Task: estimate the r2SCAN+rVV10 result for the reaction [C6H6N]* + AlCl3 → Cl* + [C6H6N]AlCl2* at a full inhibitor layer of aniline (bound by aniline → C6H6N* + ½ H2; 2.7 per nm²) on bare W(110) (1.48 nm² cell).
Answer: reacting Al-N distance at the transition state 2.85 Å, reacting Al-Cl distance at the transition state 3.39 Å, reacting Cl-W distance at the transition state 3.27 Å and reacting N-W distance at the transition state 3.29 Å